First-principles data

formula  system  theory  volume [Å³/atom]
infinite-layer CaCuO2  5 GPa  PBE+D3  11.2